Computed values

crystal  symmetry  method  calculated min. direct gap [eV]
Li₂SrCaAs₂  P-3m1  PBE0  2.700
BaTiAs₂O₈  C2/m  r2SCAN  3.061